First-principles data

| Compound | Symmetry | Functional | Remark | Result | observed |
|---|---|---|---|---|---|
| ZnBaNF | P4/nmm | SevenNet-0 (machine-learned potential) | - | Voigt–Reuss–Hill shear modulus 18.88 GPa; E_Hill 51.51 GPa; C11 86.39 GPa; C12 49.50 GPa; C13 42.67 GPa; C33 134.2 GPa | - |
| wurtzite AlAs | P6₃mc | GFN1-xTB (tight binding) | - | Voigt–Reuss–Hill shear modulus 27.42 GPa; E_Hill 72.42 GPa; C11 106.1 GPa; C12 54.30 GPa; C13 37.62 GPa; C33 134.2 GPa | AlAs (F-43m): shear modulus = 42.4 GPa, Young's modulus = 116 GPa |
| Ag₂Sn₃ intermetallic | P3̄m1 | PET-OMat-S (machine-learned potential) | doubtful: it relaxed to a cell whose proportions differ from the given one's by over 8% | Voigt–Reuss–Hill shear modulus 5.96 GPa; E_Hill 17.15 GPa; C11 57.75 GPa; C12 49.18 GPa; C13 40.95 GPa; C33 48.53 GPa | - |
| BiLiGe₂O₆ | P4/mmm | DFT-PBE | - | Voigt–Reuss–Hill shear modulus 92.17 GPa; E_Hill 234.7 GPa; C11 282.3 GPa; C12 102.9 GPa; C13 130.4 GPa | - |